{"compound": "fcc Rh(111) with a thin melt-quenched Si3N4 overlayer", "system": "film areal density 48×10¹⁴ cm⁻², averaged over 2 structural models, A = 100 Å²", "method": "r2SCAN", "remark": "a learned potential made the layer", "mean Rh-N bond length between added atoms and substrate [angstrom]": 2.06, "mean Rh-Si bond length between added atoms and substrate [angstrom]": 2.65}